Simulation summary

3C-silicon carbide, substitutional Ba impurity at the Si site, defect density 1e20 cm-3, +2 charge state, 4 unpaired spins, electron-phonon scattering not included
functional: r²SCAN + T-matrix and Boltzmann transport
remark: this method missed its lab check on dopants that give free carriers; the defect's scattering is probably a little low; leaves out scattering by the defect's spin or reorientation; may not be converged in the phonon mesh
lattice thermal conductivity (T = 300 K, boundary mean free path Λ$_b$ = 20 nm): 29.2 W/m-K
lattice thermal conductivity (T = 300 K, boundary mean free path Λ$_b$ = 100 nm): 63.0 W/m-K
lattice thermal conductivity (T = 300 K, boundary mean free path Λ$_b$ = 1000 nm): 98.1 W/m-K